SiO2 [Fddd], +1% biaxial strain in the (001) plane, other dimensions held; BLYP; hole effective mass (harmonic mean over directions): 2.485 m₀; strain energy E_s: 2.033 meV per atom; average in-plane stress (σ_xx + σ_yy)/2 (tensile > 0): 2.231 GPa
Mg3HgSTe3 [Pmm2]; LAK; hole effective mass (harmonic mean over directions): 0.462 m₀
Pb2NiWO6 [Fm-3m], +2% uniaxial strain along [001], other dimensions held; DFT (PBEsol) (remark: doubtful); hole effective mass (harmonic mean over directions): 0.716 m₀
SrCaTi2O6 [Cmmm], on the lattice of SrCaZr2O6; r2SCAN+D3(BJ)-ATM; hole effective mass (harmonic mean over directions): 1.290 m₀
InGaAl2P4 [#160]; DFT-LDA; hole effective mass (harmonic mean over directions): 0.337 m₀
Zr3SiO8 [P-43m], +3.6% uniaxial strain along [110], other dimensions held; DFT (PBEsol) (remark: doubtful); hole effective mass (harmonic mean over directions): 2.743 m₀
KCaZrBiO6 [#216], lattice fixed to that of KCaZrNbO6; RPBE (remark: doubtful); hole effective mass (harmonic mean over directions): 1.354 m₀
alpha-SnCN2H5I3 [#38], +3% axial strain along [010] at fixed cross-section; PBEsol+D3(BJ); hole effective mass (harmonic mean over directions): 0.104 m₀